* a-InGaZnO₄ (low density, 5.53 g/cc), O atom (bonded to 2 In, 1 Ga and 1 Zn; 3.61 Å from the defect) at an O vacancy (charge +2; the missing O was bonded to 2 In and 1 Ga; nearest metals In at 2.4 Å, In at 2.5 Å, Ga at 2.9 Å, Ga at 3.0 Å and Zn at 3.1 Å): LAK on r²SCAN geometries (remark: such values missed their lab check; a learned potential made the glass) quadrupole coupling C_Q of ¹⁷O 3.01 MHz
* quartz (silicon(IV) oxide) (space group P3₂21, no. 154), point defect Sb_Si, charge -1, atom: O with 1 Si at 1.59 Å and 1 Sb at 1.98 Å, 2.0 Å from the defect: PBEsol ΔSCF on r²SCAN geometries (remark: such values missed their lab check) core-level O 1s binding-energy shift (relative to the perfect crystal) -2.30 eV